Simulation summary

According to r²SCAN on r²SCAN+rVV10 geometries, a substrate-free ZrO$_{2}$ film 6 cation layers thick, cut parallel to the (101) plane of the tetragonal P42/nmc crystal (1 Ta on Zr sites and 1 N on O sites per 45 Å² cell, outermost cation layer, unterminated, Miller indices referred to a 3.6 × 3.6 × 5.2 Å cell) (remark: not checked against measurements) has a doping energy with monoclinic TaON as Ta reservoir and monoclinic ZrO$_{2}$ as product phase of 0.367 eV per Ta and a change in vacuum-level discontinuity on dopant incorporation (surface near the dopants minus remote surface) of -0.10 eV.